Simulation summary

| compound | symmetry | method | offset of the lowest direct gap above the band gap computed with DD-r²SCANH [eV] |
|---|---|---|---|
| Ag3PS4 | I-43m | DD-r2SCANH with spin-orbit coupling | 0.38 |
| KInAt4 | I-42m | DD-r2SCANH with spin-orbit coupling | 0.00 |
| Tl2CuNbS4 | Fddd | DD-r2SCANH with spin-orbit coupling | 0.18 |
| KAuTe2 | P4/mbm | DD-r2SCANH with spin-orbit coupling | 0.33 |
| KH2PO4 | Fdd2 | DD-r2SCANH | 0.03 |
| BaCa2As2 | P-3m1 | DD-r2SCANH with spin-orbit coupling | 0.17 |
| BaLu2ZnO5 | I4/mcm | DD-r2SCANH with spin-orbit coupling | 0.05 |
| Cd4BeSe5 | I-4 | DD-r2SCANH with spin-orbit coupling | 0.00 |